Calculations on hafnium germanate (space group I4_1/a, #88) with r²SCAN yield an ion-clamped dielectric constant (r²SCAN) of 4.34.

With Boltzmann equation in PET-MAD, on a structure that the potential relaxed and DFT didn't, we obtain for Ag2MgGeTe4 (space group I-42m, #121) (temperature: 300) an orientationally averaged κph at T = 300 K from the BTE with MLIP force constants of 1.64 W/m-K, a MLIP-BTE lattice thermal conductivity κL in the best-conducting direction at 300 K of 1.69 W/m-K, a smallest principal value of the MLIP-based BTE lattice thermal conductivity tensor at 300 K of 1.53 W/m-K, a lattice thermal conductivity anisotropy ratio κ_max/κ_min at 300 K (BTE, machine-learned potential) of 1.11, an average lattice thermal conductivity without isotope scattering at 300 K from the Boltzmann transport equation with a machine-learned interatomic potential of 1.66 W/m-K and an average phonon linewidth as a percentage of frequency at 300 K from a BTE calculation with a machine learning potential (MLP) of 2.91 %.

With r2SCAN+U with independent particles and r2SCAN+U's gap, where absorption reaches 1 per μm, we obtain for Fe5O6 (space group Cmc2_1, #36) (remark: by direct transitions alone, 1.32 eV above the indirect gap) a threshold energy hν for an absorption coefficient of 1 per micron of 1.97 eV.

Calculations on NiTi(BO3)2 (space group R-3, #148) with r2SCAN+U yield a shear modulus μ of 100 GPa and an elastic modulus of 253 GPa.

Calculations on lanthanum tantalate (space group Pna2_1, #33) with r²SCAN yield a crystal density of 7.75 g/cm³, a ΔE vs. competing phases of -53 meV/atom and an E_coh per atom of 7.39 eV atom⁻¹.

Calculations on ZnInGaAl2As4Se (space group R3m, #160) (temperature: 300) with Boltzmann equation in PET-MAD, on a structure that the potential relaxed and DFT didn't yield an orientationally averaged κph at T = 300 K from the BTE with MLIP force constants of 13.82 W/m-K, a MLIP-BTE lattice thermal conductivity κL in the best-conducting direction at 300 K of 16.51 W/m-K, a smallest principal value of the MLIP-based BTE lattice thermal conductivity tensor at 300 K of 8.46 W/m-K, a lattice thermal conductivity anisotropy ratio κ_max/κ_min at 300 K (BTE, machine-learned potential) of 1.95, an average lattice thermal conductivity without isotope scattering at 300 K from the Boltzmann transport equation with a machine-learned interatomic potential of 14.02 W/m-K and an average phonon linewidth as a percentage of frequency at 300 K from a BTE calculation with a machine learning potential (MLP) of 0.80 %.

Calculations on CaIn3N4(310) (space group P-43m, #215) with r2SCAN+rVV10 yield a specific surface energy of 1.26 J m-2.

With r²SCAN, we obtain for Ga10ON8 (space group P3m1) a B0 of 166 GPa.

Calculations on zirconium germanate (space group Cmmm, #65) with HSE06 yield a computed minimum vertical gap between the valence and conduction bands of 3.07 eV.

Calculations on Si3BAs5 (space group C2/m, #12) with HSE06 yield a computed minimum vertical gap between the valence and conduction bands of 1.03 eV.

Calculations on LiTl2IrO6(10-1) (space group P2_1/c, #14) with r²SCAN yield a specific surface energy of 0.74 J m-2.

With r²SCAN, we obtain for the (001) surface of PtGa (space group Pnma) a specific surface energy of 1.06 J m-2.